Simulation summary

## low-density non-crystalline InGaZnO₄ (mass density 5.24 g/cm³), O atom (neighbours Ga at 1.87 Å (which has 4 O), Zn at 1.96 Å (4 O), In at 2.04 Å (5 O)), defect-free, melt-quenched sample 3, broadened by 1 eV, energy scale aligned to the experimental peak of ZnO
r²SCAN with half a core hole results
remark: such values missed their lab check; a learned potential made the glass
onset energy of the oxygen K-edge NEXAFS spectrum at the 0.25 Mb level: 531.99 eV
O K-edge XAS intensity-weighted average energy (IWAE, 528–548 eV): 538.67 eV
O K-edge NEXAFS peak energy (sole peak): 536.2 eV

## amorphous phase of In-Ga-Zn-O with 3:1:2 cation stoichiometry, O atom (neighbours In at 2.04 Å (which has 5 O), In at 2.07 Å (5 O), In at 2.08 Å (5 O)), defect-free, melt-quenched sample 3, broadened by 1 eV, energy scale aligned to the experimental peak of ZnO
LAK with a full core hole on r²SCAN geometries results
remark: such values missed their lab check; a learned potential made the glass
onset energy of the oxygen K-edge NEXAFS spectrum at the 0.25 Mb level: 531.49 eV
O K-edge XAS intensity-weighted average energy (IWAE, 528–548 eV): 538.46 eV
oxygen K-edge absorption peak energy (1st of 2 peaks): 533.3 eV
hν at the 2nd of 2 O K-edge absorption maxima: 546.7 eV

## amorphous phase of In-Ga-Zn-O with 5:1:6 cation stoichiometry, O atom (of a hydroxyl; neighbours In at 2.14 Å (which has 5 O), In at 2.20 Å (6 O), Zn at 2.47 Å (5 O); H at 0.994 Å; 0.99 Å from the defect) at interstitial H (charge +1; as a hydroxyl; nearest metals In at 2.5 Å, In at 2.7 Å, In at 2.7 Å, Zn at 2.8 Å and Zn at 3.0 Å), broadening width 1 eV, energies corrected to reproduce the experimental peak in ZnO
r²SCAN with half a core hole results
remark: such values missed their lab check; a learned potential made the glass
onset energy of the oxygen K-edge NEXAFS spectrum at the 0.25 Mb level: 532.68 eV
O K-edge XAS intensity-weighted average energy (IWAE, 528–548 eV): 539.92 eV
oxygen K-edge absorption peak energy (1st of 2 peaks): 534.2 eV
hν at the 2nd of 2 O K-edge absorption maxima: 541.0 eV

## amorphous phase of In-Ga-Zn-O with 2:1:1 cation stoichiometry, O atom (neighbours Ga at 1.89 Å (which has 4 O), In at 2.07 Å (4 O), In at 2.30 Å (6 O); 2.07 Å from the defect) at an O vacancy (charge +2; the missing O was bonded to 4 In; nearest metals In at 2.1 Å, In at 2.2 Å, In at 2.6 Å, In at 2.9 Å and In at 3.5 Å), broadening width 1 eV, energies corrected to reproduce the experimental peak in ZnO
r²SCAN with half a core hole results
remark: such values missed their lab check; a learned potential made the glass
onset energy of the oxygen K-edge NEXAFS spectrum at the 0.25 Mb level: 531.12 eV
O K-edge XAS intensity-weighted average energy (IWAE, 528–548 eV): 538.07 eV
oxygen K-edge absorption peak energy (1st of 3 peaks): 533.9 eV
hν at the 2nd of 3 O K-edge absorption maxima: 536.6 eV
position of the 3rd of 3 oxygen K-edge X-ray absorption peaks: 538.9 eV

## amorphous In-Ga-Zn oxide (In:Ga:Zn = 5:1:3), O atom (neighbours Ga at 1.90 Å (which has 5 O), Zn at 2.16 Å (4 O), In at 2.16 Å (5 O), Zn at 2.17 Å (5 O); 2.49 Å from the defect) at an O vacancy (charge +2; the missing O was bonded to 3 In and 1 Ga; nearest metals In at 2.3 Å, In at 2.3 Å, Ga at 2.5 Å, In at 2.6 Å and In at 3.4 Å), 1 eV broadening, energy scale calibrated to ZnO's measured peak
LAK with a full core hole on r²SCAN geometries results
remark: such values missed their lab check; a learned potential made the glass
onset energy of the oxygen K-edge NEXAFS spectrum at the 0.25 Mb level: 531.53 eV
O K-edge XAS intensity-weighted average energy (IWAE, 528–548 eV): 538.40 eV
oxygen K-edge absorption peak energy (1st of 3 peaks): 534.1 eV
hν at the 2nd of 3 O K-edge absorption maxima: 537.4 eV
position of the 3rd of 3 oxygen K-edge X-ray absorption peaks: 541.6 eV

## amorphous In-Ga oxide (In:Ga = 3:1), O atom (neighbours In at 1.99 Å (which has 4 O), In at 2.05 Å (5 O), In at 2.13 Å (6 O); 2.01 Å from the defect) at an O vacancy (charge +2; the missing O was bonded to 3 In; nearest metals In at 2.2 Å, In at 2.3 Å, In at 2.3 Å, In at 3.6 Å and In at 3.6 Å), 1 eV broadening, energy scale calibrated to ZnO's measured peak
LAK with a full core hole on r²SCAN geometries results
remark: such values missed their lab check; a learned potential made the glass
onset energy of the oxygen K-edge NEXAFS spectrum at the 0.25 Mb level: 531.01 eV
O K-edge XAS intensity-weighted average energy (IWAE, 528–548 eV): 538.74 eV
oxygen K-edge absorption peak energy (1st of 4 peaks): 533.5 eV
hν at the 2nd of 4 O K-edge absorption maxima: 539.5 eV
position of the 3rd of 4 oxygen K-edge X-ray absorption peaks: 541.0 eV
X-ray absorption peak energy E_p (O K edge, 4th of 4 peaks): 545.7 eV

## amorphous ternary oxide containing indium and zinc in a mole ratio of 1 to 3, O atom (neighbours Zn at 1.96 Å (which has 4 O), Zn at 1.97 Å (4 O), Zn at 2.04 Å (4 O), In at 2.10 Å (6 O)), defect-free, melt-quenched sample 3, broadened by 1 eV, energy scale aligned to the experimental peak of ZnO
r²SCAN with half a core hole results
remark: such values missed their lab check; a learned potential made the glass
onset energy of the oxygen K-edge NEXAFS spectrum at the 0.25 Mb level: 531.63 eV
O K-edge XAS intensity-weighted average energy (IWAE, 528–548 eV): 538.89 eV
oxygen K-edge absorption peak energy (1st of 2 peaks): 533.9 eV
hν at the 2nd of 2 O K-edge absorption maxima: 539.0 eV

## amorphous ternary oxide containing indium and zinc in a mole ratio of 1 to 1, O atom (of a hydroxyl; neighbours In at 2.15 Å (which has 6 O), In at 2.16 Å (5 O), In at 2.64 Å (6 O); H at 0.970 Å; 0.97 Å from the defect) at interstitial H (charge +1; as a hydroxyl; nearest metals In at 2.5 Å, In at 2.6 Å, In at 2.9 Å, In at 3.2 Å and Zn at 3.2 Å), broadening width 1 eV, energies corrected to reproduce the experimental peak in ZnO
r²SCAN with half a core hole results
remark: such values missed their lab check; a learned potential made the glass; includes a lasting rearrangement of the glass
onset energy of the oxygen K-edge NEXAFS spectrum at the 0.25 Mb level: 533.54 eV
O K-edge XAS intensity-weighted average energy (IWAE, 528–548 eV): 539.73 eV
oxygen K-edge absorption peak energy (1st of 2 peaks): 536.3 eV
hν at the 2nd of 2 O K-edge absorption maxima: 541.5 eV